* pristine TiN(100), reaction ZnEt2 → C4H9Zn* + H* (by C-H scission, on the surface's metal atoms; ZnEt2 = diethylzinc), 1.16 nm² cell: r²SCAN+rVV10 net Bader charge of the reacting Ti atom at the TS 1.90 e, net Bader charge of the reacting C atom at the TS -0.61 e, net Bader charge of the reacting H atom at the TS -0.27 e